Simulation summary

Calculations on C15 CaAl2 (Fd-3m) with r²SCAN yield an average DOS within approximately ±0.4 eV of the Fermi level of 0.483 states/eV per atom.
Calculations on monoclinic S4 Sn1 Ti1 (C2/m) with LDA yield an average DOS within approximately ±0.4 eV of the Fermi level of 0.239 states/eV per atom.